Computed values

At the DFT (r2SCAN) level, MgHf2Zr3 in P4/mmm shows a plasma frequency of 3.88 eV, a rms Fermi velocity of 3.59 ×10⁵ m/s, a resistivity times mean free path of 12.8 ×10⁻¹⁶ Ω m², a lowest plasma frequency of 2.94 eV, a highest plasma frequency of 4.27 eV and a resistivity times mean free path along best axis of 10.3 ×10⁻¹⁶ Ω m².
At the DFT (r2SCAN) level, HfPd3Zn2 in P-3m1 shows a plasma frequency of 4.56 eV, a rms Fermi velocity of 5.03 ×10⁵ m/s, a resistivity times mean free path of 12.7 ×10⁻¹⁶ Ω m², a lowest plasma frequency of 3.69 eV, a highest plasma frequency of 4.94 eV and a resistivity times mean free path along best axis of 11.0 ×10⁻¹⁶ Ω m².
According to r²SCAN+rVV10, MnTiTe4 in P2/m has a plasma frequency of 3.05 eV, a rms Fermi velocity of 4.80 ×10⁵ m/s, a resistivity times mean free path of 27.1 ×10⁻¹⁶ Ω m², a lowest plasma frequency of 2.03 eV, a highest plasma frequency of 3.51 eV and a resistivity times mean free path along best axis of 20.8 ×10⁻¹⁶ Ω m².
At the DFT (r2SCAN) level, CaLa2Pd2 in P4/mbm shows a plasma frequency of 3.10 eV, a rms Fermi velocity of 3.46 ×10⁵ m/s, a resistivity times mean free path of 18.9 ×10⁻¹⁶ Ω m², a lowest plasma frequency of 3.08 eV, a highest plasma frequency of 3.13 eV and a resistivity times mean free path along best axis of 18.3 ×10⁻¹⁶ Ω m².
According to DFT (r2SCAN), Y3ScAl8 in R3m has a plasma frequency of 3.61 eV, a rms Fermi velocity of 4.15 ×10⁵ m/s, a resistivity times mean free path of 17.4 ×10⁻¹⁶ Ω m², a lowest plasma frequency of 3.54 eV, a highest plasma frequency of 3.64 eV and a resistivity times mean free path along best axis of 17.0 ×10⁻¹⁶ Ω m².
At the DFT (r2SCAN) level, Ag2Zn8Al in C2/m shows a plasma frequency of 7.79 eV, a rms Fermi velocity of 11.0 ×10⁵ m/s, a resistivity times mean free path of 9.61 ×10⁻¹⁶ Ω m², a lowest plasma frequency of 6.47 eV, a highest plasma frequency of 8.56 eV and a resistivity times mean free path along best axis of 8.26 ×10⁻¹⁶ Ω m².
At the DFT (r2SCAN) level, Ca8AgAu2 in Cm shows a plasma frequency of 2.51 eV, a rms Fermi velocity of 3.17 ×10⁵ m/s, a resistivity times mean free path of 27.4 ×10⁻¹⁶ Ω m², a lowest plasma frequency of 2.35 eV, a highest plasma frequency of 2.67 eV and a resistivity times mean free path along best axis of 24.9 ×10⁻¹⁶ Ω m².
At the DFT (r2SCAN) level, CaCoN3 in Pmma shows a plasma frequency of 2.21 eV, a rms Fermi velocity of 3.06 ×10⁵ m/s, a resistivity times mean free path of 33.5 ×10⁻¹⁶ Ω m², a lowest plasma frequency of 2.09 eV, a highest plasma frequency of 2.30 eV and a resistivity times mean free path along best axis of 31.8 ×10⁻¹⁶ Ω m².
According to DFT (r2SCAN), Ru2HfSn in P4/mmm has a plasma frequency of 0.82 eV, a rms Fermi velocity of 2.83 ×10⁵ m/s, a resistivity times mean free path of 276 ×10⁻¹⁶ Ω m², a lowest plasma frequency of 0.77 eV, a highest plasma frequency of 0.92 eV and a resistivity times mean free path along best axis of 161 ×10⁻¹⁶ Ω m².
According to DFT (r2SCAN), YTiCo11 in Imm2 has a plasma frequency of 3.04 eV, a rms Fermi velocity of 2.50 ×10⁵ m/s, a resistivity times mean free path of 16.5 ×10⁻¹⁶ Ω m², a lowest plasma frequency of 2.95 eV, a highest plasma frequency of 3.11 eV and a resistivity times mean free path along best axis of 15.4 ×10⁻¹⁶ Ω m².
According to DFT (r2SCAN), Hf4ZnN2 in Cmcm has a plasma frequency of 3.60 eV, a rms Fermi velocity of 5.35 ×10⁵ m/s, a resistivity times mean free path of 20.8 ×10⁻¹⁶ Ω m², a lowest plasma frequency of 2.74 eV, a highest plasma frequency of 4.61 eV and a resistivity times mean free path along best axis of 12.2 ×10⁻¹⁶ Ω m².
At the DFT (r2SCAN) level, Y3VPt12 in P4/mmm shows a plasma frequency of 3.55 eV, a rms Fermi velocity of 3.39 ×10⁵ m/s, a resistivity times mean free path of 15.4 ×10⁻¹⁶ Ω m², a lowest plasma frequency of 2.61 eV, a highest plasma frequency of 3.93 eV and a resistivity times mean free path along best axis of 12.4 ×10⁻¹⁶ Ω m².
At the DFT (r2SCAN) level, ScZrPd14 in P4/mmm shows a plasma frequency of 3.65 eV, a rms Fermi velocity of 3.01 ×10⁵ m/s, a resistivity times mean free path of 13.9 ×10⁻¹⁶ Ω m², a lowest plasma frequency of 3.37 eV, a highest plasma frequency of 3.78 eV and a resistivity times mean free path along best axis of 13.4 ×10⁻¹⁶ Ω m².
According to DFT (r2SCAN), EuNpO4(OH)·H2O in P-1 has a plasma frequency of 0.18 eV, a rms Fermi velocity of 0.15 ×10⁵ m/s, a resistivity times mean free path of 265 ×10⁻¹⁶ Ω m², a lowest plasma frequency of 0.10 eV, a highest plasma frequency of 0.26 eV and a resistivity times mean free path along best axis of 147 ×10⁻¹⁶ Ω m².
According to DFT (r2SCAN), LaMgCu2Al in I-4m2 has a plasma frequency of 4.95 eV, a rms Fermi velocity of 4.54 ×10⁵ m/s, a resistivity times mean free path of 9.96 ×10⁻¹⁶ Ω m², a lowest plasma frequency of 4.26 eV, a highest plasma frequency of 5.26 eV and a resistivity times mean free path along best axis of 8.65 ×10⁻¹⁶ Ω m².
At the DFT (r2SCAN) level, La2IrGa in P21/m shows a plasma frequency of 3.20 eV, a rms Fermi velocity of 3.56 ×10⁵ m/s, a resistivity times mean free path of 18.4 ×10⁻¹⁶ Ω m², a lowest plasma frequency of 2.72 eV, a highest plasma frequency of 3.90 eV and a resistivity times mean free path along best axis of 13.5 ×10⁻¹⁶ Ω m².
At the DFT (r2SCAN) level, SrRhZn in Pnma shows a plasma frequency of 3.54 eV, a rms Fermi velocity of 4.95 ×10⁵ m/s, a resistivity times mean free path of 20.3 ×10⁻¹⁶ Ω m², a lowest plasma frequency of 2.98 eV, a highest plasma frequency of 3.86 eV and a resistivity times mean free path along best axis of 17.3 ×10⁻¹⁶ Ω m².
At the DFT (r2SCAN) level, HfPdAuGa in F-43m shows a plasma frequency of 5.43 eV, a rms Fermi velocity of 7.25 ×10⁵ m/s and a resistivity times mean free path of 12.4 ×10⁻¹⁶ Ω m².
According to DFT (r2SCAN), VNi4Pt in F-43m has a plasma frequency of 3.10 eV, a rms Fermi velocity of 2.76 ×10⁵ m/s, a resistivity times mean free path of 14.5 ×10⁻¹⁶ Ω m² and a spin polarisation of current of -19 %.
At the r²SCAN+rVV10 level, CaGa2Sb2 in P63/mmc shows a plasma frequency of 0.90 eV, a rms Fermi velocity of 5.04 ×10⁵ m/s, a resistivity times mean free path of 313 ×10⁻¹⁶ Ω m², a lowest plasma frequency of 0.79 eV, a highest plasma frequency of 1.08 eV and a resistivity times mean free path along best axis of 237 ×10⁻¹⁶ Ω m².
At the DFT (r2SCAN) level, Ca2Pt4AlGe3 in P-4m2 shows a plasma frequency of 4.44 eV, a rms Fermi velocity of 5.12 ×10⁵ m/s, a resistivity times mean free path of 13.3 ×10⁻¹⁶ Ω m², a lowest plasma frequency of 2.88 eV, a highest plasma frequency of 5.04 eV and a resistivity times mean free path along best axis of 10.1 ×10⁻¹⁶ Ω m².
At the DFT (r2SCAN) level, Pt5SnP in P4/mmm shows a plasma frequency of 4.16 eV, a rms Fermi velocity of 5.61 ×10⁵ m/s, a resistivity times mean free path of 17.1 ×10⁻¹⁶ Ω m², a lowest plasma frequency of 3.88 eV, a highest plasma frequency of 4.68 eV and a resistivity times mean free path along best axis of 13.3 ×10⁻¹⁶ Ω m².
At the DFT (r2SCAN) level, CuPdPtSe4 in Imma shows a plasma frequency of 2.76 eV, a rms Fermi velocity of 3.49 ×10⁵ m/s, a resistivity times mean free path of 24.4 ×10⁻¹⁶ Ω m², a lowest plasma frequency of 2.67 eV, a highest plasma frequency of 2.86 eV and a resistivity times mean free path along best axis of 23.1 ×10⁻¹⁶ Ω m².
At the DFT (r2SCAN) level, PrPdCd in P-62m shows a plasma frequency of 3.35 eV, a rms Fermi velocity of 3.85 ×10⁵ m/s, a resistivity times mean free path of 18.3 ×10⁻¹⁶ Ω m², a lowest plasma frequency of 2.86 eV, a highest plasma frequency of 4.17 eV and a resistivity times mean free path along best axis of 12.1 ×10⁻¹⁶ Ω m².